## C-type yttrium(III) oxide, Sb hopping between interstitial positions, path: the lowest for long-range travel, charge -1
r2SCAN meta-GGA results
remark: a rival form or path lies close; not checked against measurements
activation energy for migration under hydrostatic strain, volume change -1.5%: 1.588 eV
activation energy for migration under hydrostatic strain, volume change +1.5%: 1.646 eV
minimum hopping barrier among orientations at ε<sub>biaxial</sub> = -2% in the (001) plane: 1.412 eV
E<sub>m</sub> under [110] uniaxial stress at -1% strain (most favourable orientation): 1.574 eV
E<sub>m</sub> under [110] uniaxial stress at +1% strain (most favourable orientation): 1.574 eV

## indium(III) phosphide, Ta hopping between interstitial positions, path: the lowest for long-range travel, charge +4
r2SCAN meta-GGA results
remark: this method missed its lab check
activation energy for migration under hydrostatic strain, volume change -1.5%: 1.911 eV
activation energy for migration under hydrostatic strain, volume change +1.5%: 1.843 eV
minimum hopping barrier among orientations at ε<sub>biaxial</sub> = -2% in the (001) plane: 1.926 eV
minimum hopping barrier among orientations at ε<sub>biaxial</sub> = +2% in the (001) plane: 1.827 eV
E<sub>m</sub> under [110] uniaxial stress at -1% strain (most favourable orientation): 1.885 eV
E<sub>m</sub> under [110] uniaxial stress at +1% strain (most favourable orientation): 1.865 eV

## cubic boron nitride (F-43m, cubic), diffusion of the C<sub>N</sub>-V<sub>N</sub> complex, path: the lowest for long-range travel, charge 0
r2SCAN meta-GGA results
remark: a rival form or path lies close; not checked against measurements
activation energy for migration under hydrostatic strain, volume change -1.5%: 7.463 eV
activation energy for migration under hydrostatic strain, volume change +1.5%: 7.148 eV
minimum hopping barrier among orientations at ε<sub>biaxial</sub> = -2% in the (001) plane: 6.933 eV
minimum hopping barrier among orientations at ε<sub>biaxial</sub> = +2% in the (001) plane: 6.645 eV
E<sub>m</sub> under [110] uniaxial stress at -1% strain (most favourable orientation): 7.142 eV
E<sub>m</sub> under [110] uniaxial stress at +1% strain (most favourable orientation): 7.096 eV

## θ-Al2O3 (C2/m), N migration by the interstitial mechanism, path: the lowest for long-range travel along one line, charge -3
r2SCAN meta-GGA results
remark: a rival form or path lies close; not checked against measurements
activation energy for migration under hydrostatic strain, volume change -1.5%: 1.399 eV
activation energy for migration under hydrostatic strain, volume change +1.5%: 1.566 eV
diffusion barrier at +2% equibiaxial strain in the (001) plane: 1.799 eV
hopping barrier at ε = -1% under uniaxial stress σ ∥ [100]: 1.360 eV
hopping barrier at ε = +1% under uniaxial stress σ ∥ [100]: 1.642 eV

## alpha-beryllia, diffusion of the Ca<sub>Be</sub>-V<sub>Be</sub> complex, path: the lowest for long-range travel within one plane, charge -2
r2SCAN meta-GGA results
remark: a rival form or path lies close; not checked against measurements
activation energy for migration under hydrostatic strain, volume change -1.5%: 2.237 eV
activation energy for migration under hydrostatic strain, volume change +1.5%: 2.162 eV
diffusion barrier at -2% equibiaxial strain in the (001) plane: 2.170 eV
diffusion barrier at +2% equibiaxial strain in the (001) plane: 2.225 eV
E<sub>m</sub> under [100] uniaxial stress at -1% strain (most favourable orientation): 2.131 eV
E<sub>m</sub> under [100] uniaxial stress at +1% strain (most favourable orientation): 2.170 eV